DFT results

Formula & System & Theory & Remark & Result \\
\hline
4-atom Cu cluster on Cl-covered Si(100)-(2×1), each dimer atom bearing one Cl & putative global minimum, unreacted with the surface & r2SCAN+rVV10 & this method missed its lab check; an atom lies within the surface; includes the cost of raising sunken adatoms to the surface; rests on an intact structure that is metastable against reacting with the surface & average adatom–adatom binding energy per atom of the cluster, isolated-adatom reference (positive = attractive) 0.48 eV; energy to remove one atom from the cluster as an isolated adatom 0.68 eV \\
dissociation of adsorbed Al(C₂H₅)₂Cl into Al(C₂H₅)₂* and Cl* on Al-terminated Ni₂Al₃(101̄1) & - & rev-vdW-DF2 & this method missed its lab check & Ea from the adsorbed reactant 0.24 eV; saddle-point energy with respect to the gaseous reactant -1.60 eV \\